Computed values

Within HSE06, ZrTaSe3Te [P3m1] (at 4 GPa) is found to have a DOS near EF (about ±0.2 eV) of 0.478 states/eV per atom.
Mo4Pt3Rh [Cmm2, #35] was studied in PBEsol, where its DOS near EF (about ±0.2 eV) equals 0.584 states/eV per atom, its G_VRH equals 168.5 GPa, its Young's modulus (Voigt–Reuss–Hill average) equals 426.8 GPa, its polycrystalline Poisson's ratio ν (Hill average) equals 0.267, its longitudinal wave velocity of the polycrystalline aggregate equals 5.914 km/s and its isotropic aggregate VS equals 3.337 km/s.
Mg2ScSn [P4/mmm] was studied in LDA, where its DOS near EF (about ±0.2 eV) equals 0.372 states/eV per atom and its Fermi-surface average of vF equals 6.346 10⁵ m/s.
BaMgGa [P4/nmm, #129] (in the BaMgSi lattice) was studied in PBEsol, where its DOS near EF (about ±0.2 eV) equals 0.735 states/eV per atom, its Drude ħω_p (rms average over x, y and z) equals 3.057 eV, its intraband plasma frequency ωp (E ∥ ab) equals 3.611 eV, its c-axis Drude plasma frequency equals 1.400 eV, its orientation-averaged ρλ product equals 19.88 10⁻¹⁶ Ω m² and its in-plane ρλ product equals 14.80 10⁻¹⁶ Ω m².
Within r²SCAN, Rh2PdAl3 [P4/mmm, #123] is found to have a DOS near EF (about ±0.2 eV) of 0.318 states/eV per atom, a Drude ħω_p (rms average over x, y and z) of 5.394 eV, an intraband plasma frequency ωp (E ∥ ab) of 4.531 eV, a c-axis Drude plasma frequency of 6.799 eV, an orientation-averaged ρλ product of 13.51 10⁻¹⁶ Ω m² and a bulk resistivity × MFP, c direction of 9.380 10⁻¹⁶ Ω m².
CSi3 [Pmmn, #59] was studied in SCAN, where its DOS near EF (about ±0.2 eV) equals 0.049 states/eV per atom.
Al2Ge [P-3m1, #164] was studied in LDA, where its DOS near EF (about ±0.2 eV) equals 0.348 states/eV per atom and its Fermi-surface average of vF equals 10.85 10⁵ m/s.
Within LAK, Ca2AgIn [P4/mmm, #123] is found to have a DOS near EF (about ±0.2 eV) of 0.593 states/eV per atom.
Within WC, InGa2BSb4 [Pm, #6] (remark: doubtful: the average over energy may be far from the value at the Fermi level itself, and can even change the other way) is found to have a DOS near EF (about ±0.2 eV) of 0.047 states/eV per atom.
Within SCAN+rVV10, PtPbSeTe [Pmn21, #31] is found to have a DOS near EF (about ±0.2 eV) of 0.400 states/eV per atom.
RhLiCu4 [F-43m, #216] was studied in r²SCAN, where its DOS near EF (about ±0.2 eV) equals 0.358 states/eV per atom, its Drude ħω_p (rms average over x, y and z) equals 4.001 eV and its orientation-averaged ρλ product equals 14.66 10⁻¹⁶ Ω m².
Within MGGAC, ordered In0.5Ga0.5P0.5Sb0.5 [P3m1, #156] ((0001) in-plane biaxial strain of -3%) is found to have a DOS near EF (about ±0.2 eV) of 0.092 states/eV per atom.
ordered HfS0.5SeTe0.5 [P3m1, #156] (in the Ge2SSe2Te lattice) was studied in LAK, where its DOS near EF (about ±0.2 eV) equals 0.225 states/eV per atom.
Within HSE06, LaAu2Ga2 [I4/mmm, #139] is found to have a DOS near EF (about ±0.2 eV) of 0.438 states/eV per atom.
Within r2SCAN+SOC, NbSiSb [P4/nmm, #129] is found to have a DOS near EF (about ±0.2 eV) of 0.157 states/eV per atom.
Within MGGAC, YScAu2Ga2 [P-3m1] is found to have a DOS near EF (about ±0.2 eV) of 0.362 states/eV per atom.
TaMo6 [R-3m, #166] was studied in PBEsol, where its DOS near EF (about ±0.2 eV) equals 0.504 states/eV per atom, its G_VRH equals 124.0 GPa, its Young's modulus (Voigt–Reuss–Hill average) equals 322.7 GPa, its stiffness matrix element C11 equals 429.2 GPa, its stiffness matrix element C12 equals 180.9 GPa and its stiffness matrix element C13 equals 202.6 GPa.
Within PBEsol+SOC, CoVO3 [Cmcm] is found to have a DOS near EF (about ±0.2 eV) of 1.010 states/eV per atom, a highest spin moment of any atom of 2.341 μB and a highest atom-resolved orbital moment mL in absolute value of 0.184 μB.
Within LDA, MgCoNi2C [P4/mmm, #123] is found to have a DOS near EF (about ±0.2 eV) of 0.694 states/eV per atom.
Within PBEsol, L12 AlCu3 (at 3 GPa) is found to have a DOS near EF (about ±0.2 eV) of 0.295 states/eV per atom and a Fermi-surface average of vF of 10.82 10⁵ m/s.
NiAs-type TiS was studied in vdW-DF2, where its DOS near EF (about ±0.2 eV) equals 0.869 states/eV per atom and its Fermi-surface average of vF equals 2.384 10⁵ m/s.
Zr3CuZn2 [P4/mmm, #123] (in the Ti3CuZn2 lattice) was studied in WC, where its DOS near EF (about ±0.2 eV) equals 0.743 states/eV per atom.
InGa [P-6m2] was studied in PBEsol+D3(BJ)+SOC, where its DOS near EF (about ±0.2 eV) equals 0.449 states/eV per atom and its Fermi-surface average of vF equals 13.51 10⁵ m/s.
Within WC, YTiN2 [R-3m, #166] is found to have a DOS near EF (about ±0.2 eV) of 0.327 states/eV per atom and a Fermi-surface average of vF of 5.808 10⁵ m/s.
BaSrZn [P4/mmm, #123] was studied in r²SCAN, where its DOS near EF (about ±0.2 eV) equals 0.904 states/eV per atom, its Drude ħω_p (rms average over x, y and z) equals 3.371 eV, its intraband plasma frequency ωp (E ∥ ab) equals 3.648 eV, its c-axis Drude plasma frequency equals 2.733 eV, its orientation-averaged ρλ product equals 20.29 10⁻¹⁶ Ω m² and its in-plane ρλ product equals 17.50 10⁻¹⁶ Ω m².
Within PBEsol, B2 TiCo [Pm-3m] (+4.5% shear strain between [001] and [110]) is found to have a DOS near EF (about ±0.2 eV) of 1.073 states/eV per atom, a Fermi-surface average of vF of 3.162 10⁵ m/s, a spin polarization around the Fermi energy of 17.74 %, a highest spin moment of any atom of 0.809 μB, a strain energy of 5.737 meV atom⁻¹ and a τ_shear of 3.117 GPa.
Ta2WVC4 [Amm2, #38] was studied in optB88-vdW, where its DOS near EF (about ±0.2 eV) equals 0.728 states/eV per atom.
Within HSE06, Zr4PtGa [I422, #97] is found to have a DOS near EF (about ±0.2 eV) of 0.784 states/eV per atom.
Within r²SCAN, D022 VAl3 [I4/mmm] is found to have a DOS near EF (about ±0.2 eV) of 0.209 states/eV per atom and a Fermi-surface average of vF of 2.053 10⁵ m/s.
Mg6GaAl [P4/mmm] was studied in mBEEF (remark: doubtful: the k-mesh, or the interpolation on it, may be too coarse), where its DOS near EF (about ±0.2 eV) equals 0.377 states/eV per atom.
TaTi3C4 [Pm-3m, #221] was studied in LDA, where its DOS near EF (about ±0.2 eV) equals 0.231 states/eV per atom.
Within LDA (VWN), half-Heusler MgAuSn [F-43m] is found to have a DOS near EF (about ±0.2 eV) of 0.347 states/eV per atom and a Fermi-surface average of vF of 9.840 10⁵ m/s.